First-principles data

| crystal | space group | case | theory | remark | result |
|---|---|---|---|---|---|
| Pb-Bi compound PbBi | #123 | biaxial ε∥ = -1%, (110) plane | PBEsol | doubtful | E_strain 0.733 meV atom⁻¹ |
| strontium bismuth oxide SrBi2O6 | #162 | +3% strain along [0001], no Poisson relaxation | MACE-MPA-0 (machine-learned potential) | - | E_strain 3.150 meV atom⁻¹; uniaxial stress σ (positive in tension) 1.998 GPa |
| calcium bismuth tin oxide CaBi2SnO6 | #148 | biaxial ε∥ = +0.75%, (0001) plane | AM05 | - | E_strain 0.899 meV atom⁻¹; average in-plane stress (σxx + σyy)/2 (tensile > 0) 1.508 GPa |
| calcium boride | #221 | biaxial ε∥ = +1.6%, (110) plane | r2SCAN+rVV10 | - | E_strain 4.791 meV atom⁻¹; average in-plane stress (σxx + σyy)/2 (tensile > 0) 4.613 GPa |
| GeSi2N4 | #11 | +2% biaxial strain parallel to (001), zero out-of-plane strain | PET-OMat-S (machine-learned potential) | - | E_strain 13.36 meV atom⁻¹; average in-plane stress (σxx + σyy)/2 (tensile > 0) 9.118 GPa |
| gallium monosulfide | #187 | biaxial ε∥ = -1.5%, (0001) plane | r2SCAN+D3(BJ) | - | E_strain 4.885 meV atom⁻¹; average in-plane stress (σxx + σyy)/2 (tensile > 0) -2.396 GPa |
| VIrSi2 | Pmc21 | -3% biaxial strain in the (001) plane, other dimensions held | r2SCAN | doubtful | E_strain 42.65 meV atom⁻¹ |
| H4MgZnO4 | #12 | +1.5% strain along [010], no Poisson relaxation | LDA | - | E_strain 0.959 meV atom⁻¹; uniaxial stress σ (positive in tension) 2.743 GPa |